Crystal; System; Theory; Remark; Result
solid Fe(C11H16O2)(CO)3 (C11H16O2 has SMILES CC(C)(C)C(=O)OC1=CC=CCC1); molecular solid crystallizing in P21/c, primitive cell containing 4 formula units; PBE0-D4//rev-vdW-DF2; the same calculation in rev-vdW-DF2 missed its lab check on differences between like compounds; "static sublimation energy without vibrational contributions 93.8 kJ/mol; ΔH_subl at 298 K (est., static energy less 2RT) 88.9 kJ/mol; DFT-D4 dispersion term in the electronic sublimation energy 102.4 kJ/mol"
inward diffusion of F at the Ni-terminated δ-Ni2Si(100) surface; axes b < a < c, the most weakly bound atom of an adsorbed layer of 5.7 F atoms/nm² (3 per cell), with the others left on the surface, from its most stable site on the surface to that up to 2.15 Å deep; r²SCAN+rVV10 + harmonic transition-state theory on rescaled rev-vdW-DF2 geometries and vibrations; "not checked against measurements; the saddle leads to a state with another adatom moved"; "base-10 logarithm of the rate constant in s⁻¹ at 200 °C -22.7; base-10 logarithm of the rate constant in s⁻¹ at 300 °C -16.5; base-10 logarithm of the rate constant in s⁻¹ at 400 °C -12.2"